S-doped GaAs (F-43m, 6.25% of As sites substituted, 1.4×10²¹ cm⁻³), periodic array of neutral dopants, at the undoped r2SCAN lattice, no spin-orbit coupling by TASK on r²SCAN geometries (remark: the same calculation in HSE06 missed its lab check) => theoretical energy gap change due to doping, between the band edges of host character -0.096 eV
heavily Ti-doped ZnO (P6₃mc) at a doping level of 8.8×10²⁰ cm⁻³ (2.08% of Zn replaced), periodic array of neutral dopants, at the undoped r2SCAN lattice, no spin-orbit coupling by TASK on r²SCAN geometries (remark: the same calculation in HSE06 missed its lab check) => theoretical energy gap change due to doping, between the band edges of host character -0.037 eV
Si-doped Ge (Fd-3m, 3.4×10²⁰ cm⁻³, 0.781 at.% substitutional Si), periodic array of neutral dopants, at the undoped r2SCAN lattice, no spin-orbit coupling, conduction band edge taken at L by r²SCAN (remark: the same calculation in HSE06 missed its lab check; other states lie between the host-like edges; the band edge that is followed isn't the host's outermost in this method) => theoretical energy gap change due to doping, between the band edges of host character 0.006 eV
Si3Ge (P-4m2) with Sn on 2.08% of the Si sites (7.5×10²⁰ cm⁻³), ordered alloy, periodic array of neutral dopants, site beside 2 Si and 2 Ge, at the undoped r2SCAN lattice, site symmetry mm2, no spin-orbit coupling by TASK on r²SCAN geometries (remark: the same calculation in HSE06 missed its lab check; another form is close in energy, and other methods may prefer it) => theoretical energy gap change due to doping, between the band edges of host character -0.025 eV
rhombohedral InGaZnO4 (R3m) with Ge substituting for 25% of the In (3.1×10²¹ dopants per cm³), crystal with Ga and Zn in separate layers, periodic array of neutral dopants, at the undoped r2SCAN lattice, no spin-orbit coupling by r²SCAN (remark: the same calculation in HSE06 missed its lab check) => theoretical energy gap change due to doping, between the band edges of host character -0.382 eV
SnO2 (P42/mnm) with Cl on 1.56% of the O sites (8.6×10²⁰ cm⁻³), periodic array of neutral dopants, at the undoped r2SCAN lattice, site symmetry mm2, no spin-orbit coupling by LAK on r²SCAN geometries (remark: the same calculation in HSE06 missed its lab check; another form is close in energy, and other methods may prefer it) => theoretical energy gap change due to doping, between the band edges of host character 0.005 eV
InAs (F-43m) with Tl on 3.12% of the In sites (5.6×10²⁰ cm⁻³), periodic array of neutral dopants, at the undoped r2SCAN+rVV10 lattice, no spin-orbit coupling by r²SCAN (remark: the same calculation in HSE06 missed its lab check) => theoretical energy gap change due to doping, between the band edges of host character -0.052 eV
Be-doped InAs (F-43m, 6.25% of In sites substituted, 1.1×10²¹ cm⁻³), periodic array of neutral dopants, at the undoped r2SCAN+rVV10 lattice, no spin-orbit coupling by LAK on r²SCAN geometries (remark: the same calculation in HSE06 missed its lab check) => theoretical energy gap change due to doping, between the band edges of host character 0.030 eV
P-4m2 phase of Si3Ge with arsenic substituted for 2.08% of its silicon atoms (7.5×10²⁰ dopants per cm³), ordered alloy, periodic array of neutral dopants, site beside 2 Si and 2 Ge, at the undoped r2SCAN lattice, site symmetry mm2, no spin-orbit coupling by HSE06 on r²SCAN geometries (remark: this method missed its lab check; another form is close in energy, and other methods may prefer it) => theoretical energy gap change due to doping, between the band edges of host character -0.015 eV
rhombohedral InGaZnO4 (R3m) with Si substituting for 25% of the Ga (3.1×10²¹ dopants per cm³), crystal with Ga and Zn in separate layers, periodic array of neutral dopants, at the undoped r2SCAN lattice, no spin-orbit coupling by r²SCAN (remark: the same calculation in HSE06 missed its lab check) => theoretical energy gap change due to doping, between the band edges of host character 0.003 eV
As-doped Ge (Fd-3m, 3.4×10²⁰ cm⁻³, 0.781 at.% substitutional As), periodic array of neutral dopants, at the undoped r2SCAN lattice, no spin-orbit coupling, conduction band edge taken at L by r²SCAN (remark: the same calculation in HSE06 missed its lab check; the band edge that is followed isn't the host's outermost in this method) => theoretical energy gap change due to doping, between the band edges of host character -0.023 eV
InP (F-43m) with Cd on 3.7% of the In sites (7.3×10²⁰ cm⁻³), periodic array of neutral dopants, at the undoped r2SCAN+rVV10 lattice, no spin-orbit coupling by TASK on r²SCAN geometries (remark: the same calculation in HSE06 missed its lab check) => theoretical energy gap change due to doping, between the band edges of host character -0.044 eV